When nickel monosilicide (Cmcm) is calculated with r2SCAN, the energy of formation is -0.29 eV/atom. In experiments on NiSi (Pnma), the formation enthalpy is -85.3 kJ/mol (298 K). We ran r2SCAN+rVV10 on GaGeSe4 (I-42m) and found that its energy of formation is -0.36 eV/atom. When Ag2Ga2Te3S(101) (C2) is calculated with r2SCAN+rVV10, the ionization energy is 5.34 eV. We ran r2SCAN, averaged at 300 K, over all directions on burnt lime (P63/mmc) and found that its mean hole mass is 1.54 mₑ. We ran DD-r2SCANH on CaAl2SiC3 (P63mc) and found that its excess of the least direct gap over the band gap by DD-r2SCANH is 0.84 eV. When Ag2MgSn2Cl8 (Pnn2) is calculated with r2SCAN+rVV10, the density is 3.71 g/cm³, the energy above competing phases is 54 meV/atom and the cohesive energy is 3.20 eV/atom. When PaOs2Si2 (I4/mmm) is calculated with r2SCAN, the density is 13.35 g/cm³, the energy above competing phases is -38 meV/atom, the cohesive energy is 7.15 eV/atom and the states at Fermi level is 0.54 per eV per atom. When TaRu2 (P-3m1) is calculated with r2SCAN, the volume is 15.1 Å³/atom. We ran r2SCAN+rVV10 on CsScTe3 (Cc) and found that its density is 4.45 g/cm³ and its cohesive energy is 3.59 eV/atom. We ran G0W0 from r2SCAN on Li6ZnGeSi2Te2Se8 (C2) (start: r²SCAN) and found that its least direct gap by G0W0 from r2SCAN is 3.46 eV and its excess of the least direct gap over the band gap by G0W0 from r2SCAN is 0.12 eV. When MgHg2Se2S (Cmc21) is calculated with HSE06 with spin-orbit coupling where it matters, at 300 K, the density-of-states mass of the holes in HSE06 is 0.85 mₑ. When Y3CoSi3I (R3m) is calculated with r2SCAN, the density is 5.06 g/cm³, the energy above competing phases is 207 meV/atom, the cohesive energy is 4.83 eV/atom and the states at Fermi level is 0.45 per eV per atom. When arsenic anhydride (P21/c) is calculated with r2SCAN, the shear modulus is 71 GPa and the Young's modulus is 173 GPa. When HfTi2Hg2C2 (R-3m) is calculated with r2SCAN, the energy of formation is -0.72 eV/atom. When TiSi39C40(010) (Cm) is calculated with r2SCAN, the surface energy is 2.99 J/m2. We ran r2SCAN+U+rVV10 on the (0001) surface of NiMo2O7 (P-3) and found that its semilocal ionisation energy is 9.22 eV and its semilocal electron affinity is 6.70 eV. We ran r2SCAN on t-zirconium(IV) oxide and found that its hole self-trapping energy is 0.48 eV and its depth of the self-trapped hole's level is 1.83 eV. We ran r2SCAN on Zr6Pb2C3H4 (R-3m) and found that its volume is 14.2 Å³/atom. We ran r2SCAN on Ti3Hg2C2 (R-3m) and found that its shear modulus is 71 GPa and its Young's modulus is 182 GPa. We ran r2SCAN on GdCu5In(11-26) (R-3m) and found that its surface energy is 1.42 J/m2. We ran HSE06 on Si8O17 (Imm2) and found that its calculated band gap is 3.45 eV. We ran r2SCAN on Ti6RhIn (Pm-3) and found that its volume is 16.9 Å³/atom. We ran r2SCAN with the RPA's correction on YPt (P63/mmc) and found that its mean energy of a set of vacancies with the RPA's correction is 2.00 eV. We ran r2SCAN on Rb2BeSiO4 (F-43m) and found that its energy of formation is -2.63 eV/atom.